DFT (PBEsol) gives Pb substituting for Al in Fe5Al3 [Im-3m] (1 in 12) a unit-cell edge length a of 5.682 Å, an avg. dopant–NN distance (8 neighbors) of 2.529 Å and a relative change in volume per atom of 2.722 %.
r2SCAN meta-GGA predicts that TiSi3O8 [P3m1] (remark: doubtful) has an average electron effective mass of 4.90 m₀.
r2SCAN meta-GGA gives a neutral Cu-on-Bi antisite (8-fold site) in CuTi2Bi3 [P-4m2] (24-atom cell) a density of electronic states g(E) within roughly 0.4 eV on either side of the Fermi level of 0.770 states/eV per atom.
DFT-LDA predicts that a neutral vacancy on the phosphorus sublattice (site 2 of 4) in orthorhombic InAl₄P₄As [Imm2, no. 44] (cell size N_atoms = 30) (remark: doubtful) has a calculated highest occupied to lowest unoccupied eigenvalue gap of 0.000 eV.
DFT (PBEsol) predicts that Ta substituting for Ti in CaTiGeO5 [C2/c] (1 in 4) has a total magnetic moment per cell of 0.944 Bohr magnetons and a maximum site-projected spin moment of 0.269 Bohr magnetons.
r²SCAN+SOC predicts that the neutral barium self-interstitial in rhombohedral Ba₂Pt₆GaAs [R3̄m, no. 166] (30 atoms per supercell, pure elements as reference) (remark: doubtful: it includes the strain energy of another functional's geometry) has an energy of formation of 1.55 eV.
rVV10 predicts that trigonal Co₂NiTe₆ [P3̄1m, no. 162] has a volume of 24.0 A^3/atom.
HSE06 hybrid DFT gives neutral interstitial argon in tetragonal CaIr₂Ge₂ [I4/mmm, no. 139] (cell size N_atoms = 25) a density of electronic states g(E) within roughly 0.4 eV on either side of the Fermi level of 0.225 states/eV per atom.
r2SCAN meta-GGA gives Pd6CuZn2 [Fmmm] a density of electronic states g(E) within roughly 0.2 eV on either side of the Fermi level of 0.443 states/eV per atom.
DFT (PBEsol) gives the (101) surface plane of tetragonal Ca₅Ag₄Zn [P4/mmm, no. 123] (t_film = 14.3 Å) a density of electronic states g(E) within roughly 0.2 eV on either side of the Fermi level of 0.692 states/eV per atom.
PBEsol+DMFT gives the (110) surface plane of bcc iron (t_film = 11.8 Å) a largest long-lived d-shell local moment in the paramagnetic state of 2.161 Bohr magnetons and a max. d-shell μ_inst of 2.565 Bohr magnetons.
DFT (PBEsol) gives the (010) surface of Pb2HgS3 [C2/m] (14.8 Å film) a surface energy of 0.22 J m-2.
r2SCAN meta-GGA gives In substituting for Si in K2SiP2 [Ibam] (1 in 6) a unit-cell edge length a of 6.917 Å, a unit-cell parameter b of 13.00 Å, a c lattice constant of 6.221 Å, an avg. dopant–NN distance (4 neighbors) of 2.567 Å and a relative change in volume per atom of 2.948 %.
DFT (PBEsol) gives the (100) surface plane of tetragonal Al₅PSb₄ [I4̄, no. 82] (t_film = 19.0 Å) a surface energy of 0.99 J m-2.
DFT (PBEsol) gives the (101̄0) surface plane of hexagonal CmCl₃ [P6₃/m, no. 176] (t_film = 19.1 Å) a surface energy of 0.13 J m-2.
DFT (PBEsol) predicts that a neutral Sc vacancy in Sc2InGaN4 [Pmmm] (32-atom cell) (remark: doubtful: the moment doesn't fit the electron count, so bands are partly filled on this k-mesh) has a total magnetic moment per cell of 1.589 Bohr magnetons and a maximum site-projected spin moment of 0.214 Bohr magnetons.
OFR2 gives Hf3Ta2NbC6 [P3m1] a density of electronic states g(E) within roughly 0.4 eV on either side of the Fermi level of 0.253 states/eV per atom.
HSE06 hybrid DFT predicts that orthorhombic Au₆Sn₂BiSb₃ [Amm2, no. 38] has a calculated band gap of 0.00 eV.
r2SCAN meta-GGA predicts that selenium-site sulfur (6-fold site) in orthorhombic CsCuZrSe₃ [Cmcm, no. 63] (sublattice concentration 1/18) has a unit-cell edge length a of 3.920 Å, a unit-cell parameter b of 16.08 Å, a c lattice constant of 10.26 Å, an average distance from the dopant site to its nearest neighbor of 2.271 Å and a relative change in volume per atom of -0.448 %.
DFT (PBEsol) gives the neutral nitrogen self-interstitial in tetragonal Al₅N₄P [I4̄m2, no. 119] (cell size N_atoms = 50) a density of electronic states g(E) within roughly 0.4 eV on either side of the Fermi level of 0.068 states/eV per atom.
LAK predicts that monoclinic Li₆AsPS₂Se₆ [Cm, no. 8] (remark: doubtful: it includes the strain energy of another functional's geometry) has an E_f of -0.92 eV atom⁻¹.
r2SCAN meta-GGA gives the (101̄0) surface plane of trigonal Sc₃As₂S [P3̄m1, no. 164] (t_film = 9.8 Å) a surface energy of 1.94 J m-2.
r2SCAN meta-GGA predicts that a (110) film of Sr2PdCuAs4 (about 8 Å thick (on the ordered crystal's own axes), with Ni for the outermost Pd) has a density of electronic states g(E) within roughly 0.2 eV on either side of the Fermi level of 0.426 states/eV per atom.
HSE06 hybrid DFT gives platinum-site calcium in PtCoO₂ delafossite (dopant: Ca, 25%) a density of electronic states g(E) within roughly 0.4 eV on either side of the Fermi level of 0.051 states/eV per atom.